DFT results

non-crystalline In–Ga–Zn oxide with [In]:[Ga]:[Zn] = 2:1:1, In atom (neighbours O at 2.06, 2.14, 2.21 and 2.30 Å; H at 1.78 Å; nearest metal In at 3.14 Å; 1.78 Å from the defect) at an O vacancy holding one H (charge -1; as H on metal; the missing O was bonded to 3 In and 1 Zn; nearest metals In at 2.0 Å, In at 2.1 Å, Zn at 2.3 Å, In at 2.5 Å and Zn at 3.3 Å) by HSE06 on r²SCAN geometries (remark: such values missed their lab check, which had only other elements; a learned potential made the glass; it may ionize in a larger cell; metals trap two of the electrons, and in HSE06 such forms are almost never as stable as charge +1; includes a lasting rearrangement of the glass) => ¹¹⁵In quadrupolar coupling constant C_Q -439 MHz, asymmetry parameter η of the electric field gradient tensor 0.60
a-InGaZnO4 cooled at a rate of 3 × 10¹² K/s, In atom (bonded to 5 O at 2.07 to 2.24 Å), pristine, quenched model 1 by HSE06 on r²SCAN geometries (remark: such values missed their lab check, which had only other elements; a learned potential made the glass) => ¹¹⁵In quadrupolar coupling constant C_Q -153 MHz
non-crystalline In–Ga–Zn oxide with [In]:[Ga]:[Zn] = 3:1:2, In atom (bonded to 5 O; 2.98 Å from the defect) at interstitial H (charge +1; as a hydroxyl; nearest metals Zn at 2.4 Å, In at 2.5 Å, In at 2.7 Å, Ga at 3.0 Å and In at 3.0 Å) by LAK on r²SCAN geometries (remark: such values missed their lab check, which had only other elements; a learned potential made the glass) => ¹¹⁵In quadrupolar coupling constant C_Q -186 MHz
non-crystalline In–Ga–Zn oxide with [In]:[Ga]:[Zn] = 5:1:3, In atom (bonded to 5 O; to 6 O without the defect; 2.38 Å from the defect) at an O vacancy (charge 0; the missing O was bonded to 3 In; nearest metals In at 2.0 Å, Zn at 2.2 Å, In at 2.4 Å, In at 2.5 Å and In at 2.9 Å) by HSE06 on r²SCAN geometries (remark: such values missed their lab check, which had only other elements; a learned potential made the glass; the structure isn't a minimum in HSE06; it may ionize in a larger cell) => ¹¹⁵In quadrupolar coupling constant C_Q 261 MHz